Al6Ge4O15 (space group R3) was studied in r2SCAN, where its density equals 4.18 g/cc, its decomposition energy (negative if stable) equals 32 meV per atom and its E_coh equals 5.81 eV atom⁻¹.